First-principles data

SiH3CH3* → CH3* + SiH3* on the (100) face of CoSi, Co/Si-terminated, with 3.4 CO nm⁻² preadsorbed, 1.17 nm² of surface per periodic cell; RPBE//rev-vdW-DF2 (remark: not checked against measurements); reaction energy with each species adsorbed separately 0.05 eV
nitrogen-doped t-HfO2 (P42/nmc), anion-site dopant fraction 3.12%, compensating oxygen-vacancy fraction 1.56% of O sites, Hf32O61N2 supercell in its lowest-energy orientation, clamped to the -2% biaxially strained (001) plane of the polar phase; LDA (remark: the same calculation in r2SCAN+rVV10 missed its lab check; the tetragonal cell is distorted, and is tetragonal only on average); one third of the trace of the static dielectric tensor at fixed strain 33.2; out-of-plane static dielectric constant at fixed strain, with the fourfold axis along the film normal 20.6; smallest principal component of the clamped static dielectric tensor 20.6; intermediate principal value of the clamped static dielectric tensor 31.7; greatest principal value of the static relative permittivity tensor at zero strain change 47.3
wurtzite aluminum nitride, (Mg_Al–C_N) defect complex, charge 0, spin 1, about Cs symmetry, nucleus: Al with 3 N at 1.85 to 1.88 Å and 1 C at 2.01 Å, 2.01 Å from the atom with the most spin, mean of 2 alike; r²SCAN on HSE06 geometries (remark: the ground state is unsure; the isotropic part lacks core polarization); isotropic component of the aluminum-27 hyperfine interaction -6.82 MHz; ²⁷Al dipolar hyperfine coupling b (A∥ = a_iso + 2b) 6.37 MHz
clean W-terminated WC(0001) surface with an adsorbed Re_4 cluster, minimum-energy configuration found, non-reacted with the surface; RPBE (remark: the same calculation in r2SCAN+rVV10 missed its lab check); −E_form per atom of the adsorbed cluster, relative to isolated adatoms (positive = stable) 0.28 eV; energy to remove one atom from the cluster as an isolated adatom 0.85 eV; energy per metal atom referenced to the bulk phase of the metal 1.15 eV; average energy per atom needed to remove all atoms of the cluster from the surface to vacuum as free atoms 5.90 eV; fragmentation energy into adsorbed clusters of 2 and 2 atoms 1.42 eV